Computed values

## TiNiPd2 in No. 63
r²SCAN results
density: 9.69 g/cm³
energy above competing phases: 37 meV/atom
cohesive energy: 4.94 eV/atom
states at Fermi level: 0.24 per eV per atom

## Cd2SnSiAs4 in I-4
HSE06 results
theoretical least direct gap: 0.84 eV
theoretical band gap with spin-orbit coupling: 0.76 eV
density: 5.33 g/cm³
energy above competing phases: 3 meV/atom

## Si2Te3 (silicon telluride) in No. 8, temperature: 600, bands: hse06, carriers: electrons, doping: 19
AMSET without the carriers' screening of phonons (r²SCAN's bands fitted to HSE06's, with spin-orbit coupling) results
mobility of electrons at 600 K by AMSET: 4 cm²/(V s)
mobility of electrons at 600 K by AMSET along the second-best axis: 4 cm²/(V s)
share of polar phonons in the pure crystal's scattering of electrons at 600 K: 81 %
rate at which polar phonons scatter electrons in the pure crystal at 600 K: 136.6 per ps
mobility with 10¹⁹ electrons per cm³ at 600 K by AMSET: 3 cm²/(V s)
conductivity with 10¹⁹ electrons per cm³ at 600 K by AMSET: 5 S/cm

## Y3Ni3InSb2 in No. 44
r²SCAN, with independent particles results
film's extinction coefficient k at 365 nm: 1.93
film's refractive index n at 365 nm: 3.10

## ZnGa2SnN4 in No. 31
r²SCAN results
shear modulus: 90 GPa
Young's modulus: 229 GPa

## Ge2SiAs in No. 166
r²SCAN+D4 results
density: 4.58 g/cm³
energy above competing phases: 58 meV/atom

## Gd7ScMo6O30 in No. 148
r²SCAN+U results
bulk modulus: 142 GPa

## Ta9MnFe10Sb10 in No. 25
r²SCAN results
bulk modulus: 167 GPa

## K3TaNb2O6(BO3)2 in No. 8
r²SCAN results
magnetic moment: 0.00 μB/atom

## Ta9W in No. 123
r²SCAN results
magnetic moment: 0.00 μB/atom

## Ba2CuWO6 in No. 139
r²SCAN+U results
density: 7.61 g/cm³
energy above competing phases: 4 meV/atom

## HfTa5C5 in C2/m
r²SCAN results
volume: 12.1 Å³/atom

## LaDyTi2O5S2 in I4mm, start: r²SCAN
G0W0 from r²SCAN results
remark: 4f levels left out
least direct gap by G0W0 from r2SCAN: 2.43 eV
excess of the least direct gap over the band gap by G0W0 from r2SCAN: 0.00 eV

## As4S3 (tetraarsenic trisulfide) in No. 146
r²SCAN results
electronic permittivity by r2SCAN: 4.84

## L12 Fe3Pt in No. 221
r²SCAN results
density: 11.47 g/cm³
energy above competing phases: 54 meV/atom
cohesive energy: 5.07 eV/atom
states at Fermi level: 0.93 per eV per atom

## rock-salt LaTe in Fm-3m, wavelength: 633, thickness: 10
PBEsol, for the best-conducting or the mean polarisation results
remark: above a zero of ε1 at 1.68 eV that is too damped to count
energy of the lowest plasmon for the best-conducting or the mean polarisation: 10.01 eV